First-principles data

compound & symmetry & theory & result \\
\hline
Cs3AcTa2O8 & P-3m1 & HSE06 & theoretical min. direct gap 5.84 eV; theoretical electronic band gap E$_{g}$ with SOC included 5.79 eV; theoretical direct gap E$_{g}$,dir with spin-orbit coupling included 5.82 eV \\
Zn$_{5}$Cu$_{2}$TiHf$_{2}$ & P4/mbm & r²SCAN & N(E$_{F}$) 0.34 per eV per atom \\
VMnP & P-62m & r²SCAN & number of 3d electrons per vanadium atom in filled states 4.1; occupied V 3d band center relative to the Fermi level -2.41 eV; number of 3d electrons per manganese atom in filled states 5.9; occupied Mn 3d band center relative to the Fermi level -2.71 eV; number of 3p electrons per phosphorus atom in filled states 3.8; occupied P 3p band center relative to the Fermi level -5.53 eV \\
AmCs$_{4}$F$_{10}$ & C2/m & HSE06 & theoretical bandgap 2.48 eV \\
Ce2PuO4Se & P4/mmm & HSE06 & size of the largest magnetic moment inside any plutonium atomic sphere 3.73 μ_B; size of the largest magnetic moment inside any cerium atomic sphere 0.91 μ_B \\
Ga$_{2}$Au$_{5}$La & Immm & r²SCAN & E$_{f}$ -0.49 eV per atom \\
YScPdAg & P4mm & r²SCAN & real part ε$_{1}$ of the complex permittivity for 633 nm light -4.5; imaginary part of the dielectric function at 633 nm 8.4 \\
BiLa$_{4}$TeS$_{2}$ & Imma & r²SCAN+rVV10 & ħω_p 2.42 eV; r.m.s. Fermi speed 3.60 ×10⁵ m/s; ρ$_{0λ}$ product 33.9 ×10⁻¹⁶ Ω m²; lowest free-carrier plasma energy 2.27 eV; plasma frequency along the direction where it is highest 2.64 eV; product of resistivity and electron mean free path along the most favourable axis 28.1 ×10⁻¹⁶ Ω m² \\
MgBaRb$_{2}$Br$_{6}$ & P2$_{1}$/c & r²SCAN+rVV10 & Bader volume averaged over Rb sites 29.3 Å3; Bader volume averaged over Ba sites 27.7 Å3; Bader volume averaged over Mg sites 6.0 Å3; Bader volume averaged over Br sites 42.9 Å3 \\
PtHg$_{2}$K$_{2}$Cl$_{8}$ & C2/m & r²SCAN+rVV10 & Bader volume averaged over K sites 21.1 Å3; Bader volume averaged over Hg sites 22.0 Å3; Bader volume averaged over Pt sites 21.3 Å3; Bader volume averaged over Cl sites 28.6 Å3 \\
Nb$_{6}$Ta$_{2}$Zr & C2/m & r²SCAN & real part ε$_{1}$ of the complex permittivity for 633 nm light -5.2; imaginary part of the dielectric function at 633 nm 14 \\
Hf2Ru6B & Fm-3m & r²SCAN & V/N 14.2 Å³ per atom \\